{"compound": "Rh2Ga2Ge (10-10)", "space_group": "P-3m1, No. 164", "system": "film thickness 7.2 Å", "method": "r²SCAN+D3(BJ)-ATM", "remark": "doubtful", "electronic density of states near the Fermi level (within about 0.2 eV) [states/eV per atom]": 0.443}